Simulation summary

Q: What does DFT-HSE06 give for neutral V(Sc) (site 2 of 2) in ordered Sc0.375In0.375Ga0.25N (P2/m) (32-atom cell, from the pure elements) (remark: doubtful: it includes the strain energy of another functional's geometry)?
A: The ΔE_f is 9.4 eV.

Q: What does mBEEF give for neutral S(Se) in TiMo3S6Se2 (Pmm2) (24-atom cell, from the pure elements) (remark: doubtful: it includes the strain energy of another functional's geometry)?
A: The ΔE_f is -0.4 eV.

Task: estimate the PET-OMAD-S (machine-learned potential) result for a neutral Mg-on-Y antisite in SrMg9Y2 (R-3m) (48-atom cell, from the pure elements).
Answer: ΔE_f 0.4 eV

Q: What does DFT-PBEsol give for neutral V(O) (6-fold site) in Ca6GeO8 (Fm-3m) (30-atom cell, from the pure elements)?
A: The ΔE_f is 7.0 eV.

Task: estimate the r²SCAN-L result for neutral V(Ni) (next to 4 Si) in PtNi3Si5 (P3m1) (36-atom cell, from the pure elements) (remark: doubtful: it includes the strain energy of another functional's geometry).
Answer: ΔE_f 0.4 eV

Task: estimate the MACE-MPA-0 (machine-learned potential) result for neutral Vac(Li) (next to 4 Li, 4 N and 2 V) in alpha-Li7VN4 (48-atom cell, from the pure elements).
Answer: ΔE_f 0.7 eV

Q: What does DFT-r2SCAN give for neutral P(Ge) in Ti4GeC2P (P-6m2) (32-atom cell, from the pure elements)?
A: The ΔE_f is -0.4 eV.

Task: estimate the DFT-PBEsol result for neutral Te(Se) in a sheet of ordered WSe0.5Te1.5 (36-atom cell, from the pure elements).
Answer: ΔE_f 0.7 eV